DFT results

With MACE-MPA-0 (machine-learned potential), we obtain for the neutral tantalum vacancy in hexagonal TaMoS$_{4}$ (P$\bar{6}$m2, hexagonal) ((0001) biaxial strain ε = +1%, 24-atom cell, relative to the pure elements) (remark: doubtful: it includes the strain energy of another functional's geometry) a defect formation energy of 5.48 eV.

Calculations on a neutral zinc-on-magnesium antisite in trigonal MgCdZnO$_{3}$ (P3m1, trigonal) (24-atom cell, chemical potentials of the pure elements) with PET-OMAD-S (machine-learned potential) yield a defect formation energy of 2.80 eV.

Calculations on a neutral native zirconium interstitial in C16 Zr$_{2}$Fe (24-atom host supercell, Zr-rich regime) with LDA (remark: doubtful: it includes the strain energy of another functional's geometry) yield a defect formation energy of 2.35 eV.

With PET-OMat-S (machine-learned potential), we obtain for a neutral indium-on-titanium antisite in trigonal Ti$_{2}$InN$_{3}$ (P$\bar{3}$m1, trigonal) (24-atom cell, chemical potentials of the pure elements) a defect formation energy of 5.44 eV.

With PBE, we obtain for a neutral lead-on-selenium antisite in orthorhombic Pb$_{3}$HgSeTe$_{3}$ (Amm2, orthorhombic) (32-atom cell, chemical potentials of the pure elements) (remark: doubtful: it includes the strain energy of another functional's geometry) a defect formation energy of 1.98 eV.

With PBEsol, we obtain for a neutral arsenic-on-aluminum antisite (site 2 of 3) in monoclinic ordered Ga$_{0.4}$Al$_{0.6}$As$_{0.2}$Sb$_{0.8}$ (Cm, monoclinic) (30-atom cell, chemical potentials of the pure elements) (remark: doubtful) a defect formation energy of 1.50 eV.

With PBE, we obtain for a neutral silicon-on-carbon antisite in orthorhombic Si$_{2}$CGe (Pmn2$_{1}$, orthorhombic) (32-atom cell, chemical potentials of the pure elements) a defect formation energy of 0.33 eV.

Calculations on the neutral selenium vacancy (site 1 of 4) in trigonal Bi$_{3}$Sb$_{3}$Se$_{4}$S$_{2}$ (P3m1, trigonal) (36-atom cell, chemical potentials of the pure elements) with PET-OMat-S (machine-learned potential) (remark: doubtful: it includes the strain energy of another functional's geometry) yield a defect formation energy of 1.52 eV.